Computed values

compound & symmetry & method & shear modulus (Hill average) [GPa] & Young's modulus (Hill average) [GPa] & Poisson's ratio (Hill average) & longitudinal speed of sound in a polycrystal [km/s] & transverse speed of sound in a polycrystal [km/s] & elastic Debye temperature [K] \\
\hline
orthorhombic YRuAl$_{2}$ & Cmcm & PET-OMat-S (machine-learned potential) & 31.85 & 85.22 & 0.338 & 4.931 & 2.441 & 306.0 \\